Simulation summary

Crystal, Symmetry, Case, Method, Remark, Surface energy γ [J/m2]
LaInO3, R-3, (01-12) surface, DFT (r2SCAN), -, 0.88
Cs5RbIn2Bi2As2, C2/m, (10-1) surface, r²SCAN+rVV10, -, 0.27
Si19As4, P3m1, (02-21) surface, DFT (r2SCAN), -, 1.29
beta-Y2Si2O7, C2/m, (110) surface, DFT (r2SCAN), -, 1.12
Al1 Au1 In2 Li2 Pd2 Ti3, "I-4m2, no. 119", (001) face, DFT (r2SCAN), -, 1.68
Cs4Te3S3, P21, (11-1) surface, r²SCAN+rVV10, -, 0.27
Gd2 Ni2 O7, "Fd-3m, no. 227", (111) face, DFT (r2SCAN), may be polar, 1.16
Ca1 Ga8 Sr2, "Immm, no. 71", (101) face, DFT (r2SCAN), -, 0.83
MgIn2SnN4, Pmn21, (110) surface, DFT (r2SCAN), -, 1.47
As2 Cd3 Hg1 P3 Sb3, "P1, no. 1", (-211) face, DFT (r2SCAN), -, 0.44
Gd1 Lu3 O6, "Ibca, no. 73", (101) face, DFT (r2SCAN), -, 1.38
Ag1 Al3 As2 Se2, "P-4m2, no. 115", (001) face, DFT (r2SCAN), may be polar, 0.99